RbBrF₂ (R-3m, #166), -2.25% (0001) biaxial strain by r²SCAN+D3(BJ) (remark: without LO-TO splitting) => top optical phonon 461 cm-1
Ti₃CuAl₂ (P4/mmm, #123) by HSE => volume 15.4 Å³/atom
CrAlSe₃ (Cmc2₁, #36) by HSE => net moment 0.60 μB/atom
CaB2TiO6 (R-3c) by HISS+SOC (remark: doubtful) => mean electron mass 3.67 m_e
MgAgAs-type TiPtGe, +1.6% (001) biaxial strain by AM05 => volume 17.6 Å³/atom
WZrC₂ (P-6, #174), same cell size and shape as WTiC₂ by HSE03 => calculated band gap 0.00 eV
NiPtAl₄ (P4/mmm, #123) by HISS (remark: doubtful) => highest zone-centre vibration of the computed cell 360.6 cm⁻¹
La4Ti4SiGeO18 (Cm) by MACE-MPA-0 (machine-learned potential) => energy of formation -3.28 eV/atom
InSbS3 (Cmc21), +2.4% uniaxial strain along [010], other dimensions held by HSE06+D3(BJ) (remark: without LO-TO splitting) => top optical phonon 333 cm-1
CsCdYF₆ (P312, #149) by GGA-PBEsol => static permittivity 6.2
Y₂Pt₃Si (R-3m, #166), same cell size and shape as Y₂Rh₃Si by GGA-PBEsol => phonon-limited resistivity at 300 K 21.7 μΩ cm
Cu₂Zn₄AlSi (P-6m2, #187) by TASK => calculated band gap 0.00 eV
antifluorite dimagnesium carbide, under biaxial strain of +3% in the (001) plane, other dimensions fixed by HSE => lowest optical phonon at the zone centre (negative if imaginary) 341.6 cm⁻¹
Ba₃Sr₂CaSi₂Cl₄ (C2, #5) by r²SCAN => density 3.432 g/cm³, mean distance to the nearest neighbour 3.066 Å, lattice constant a 7.826 Å, lattice constant b 13.61 Å, lattice constant c 7.808 Å, β of the conventional cell 106.1 °
Ga₂BAlN₃As (Pm, #6) by HSE => mean electron mass 0.24 m_e
Mo2GeSi3 (P4/mmm) by optB88-vdW (remark: doubtful: it includes the strain energy of another functional's geometry) => energy of formation -0.22 eV/atom